Simulation summary

Within rev-vdW-DF2, Ta₅W₆Mo in Immm, No. 71 is found to have a N(E) within ~0.4 eV of EF of 0.605 states/eV per atom.
Within r2SCAN, a two-dimensional crystal of VPt₂S₄Te₂ in C2/m, No. 12 (1-layer slab) (remark: doubtful) is found to have a N(E) within ~0.2 eV of EF of 0.155 states/eV per atom, a spin polarization ratio near the Fermi energy of 70.71 % and a maximum local spin moment of 1.361 μB.
Cs2CaI3Cl in Immm was studied in WC, where its cell volume per atom equals 44.3 Å³ per atom.
Experiment gives PtS (tetragonal, B17, P42/mmc) a band gap of 0.64 eV (polycrystal, thermal gap, p-type). Within HSE06, V substituting for Pt in PtS in P42/mmc (1 in 16) is found to have a computed largest gap near EF of 1.424 eV, a computed highest occupied to lowest unoccupied eigenvalue gap of 1.424 eV and a maximum local spin moment of 2.591 μB.
Within PBEsol, a Cr substitutional on Ir (Cr_{Ir}) (site 1 of 2) in TaIr in Pmma, No. 51 (1 out of 12) is found to have a N(E) within ~0.4 eV of EF of 0.812 states/eV per atom.
Within HSE03, a (001) film of ZnInGa (about 12 Å thick (on the ordered crystal's own axes), with Cd for the outermost Ga) is found to have a computed VBM–CBM gap of 0.00 eV.
TbGa₂ in P6/mmm, No. 191 was studied in HSE06, where its computed VBM–CBM gap equals 0.00 eV.
Within MS-PBEl, a (100)-oriented magnesium sulfate surface in I4̄, No. 82 (film thickness 13.1 Å) (remark: doubtful: it includes the strain energy of another functional's geometry) is found to have a surface energy γ of 0.42 J/m^2.